Simulation summary

RuCaSrH$_{6}$ (No. 216) / PBEsol / v$_{t}$ (polycrystal) 3.039 km s⁻¹ / Debye characteristic temperature from elastic data 451.3 K
ordered In$_{0.4}$Ga$_{0.4}$Al$_{0.2}$P (No. 119) / PBEsol / v$_{t}$ (polycrystal) 3.165 km s⁻¹ / Debye characteristic temperature from elastic data 373.4 K